DFT results

| compound | symmetry | case | functional | remark | transition level above valence band (0/-1) [eV] | transition level below conduction band (0/-1) [eV] |
|---|---|---|---|---|---|---|
| wurtzite AlN | P63mc | C on N's site next to a vacancy of Al, net spin 0 μB at charge 0 and 1 μB at charge -1, in a metastable form at charge 0 | HISS | one charge is never the lowest (negative U); the same atoms are lower as another defect; a lower electronic state was found; this method missed its lab check | 0.35 | 6.26 |